Computed values

Calculations on MoTaTiW in #59 (+3% strain applied along the [100] axis) with TPSS yield a density of states within about 0.2 eV of the Fermi level of 0.990 states/eV per atom.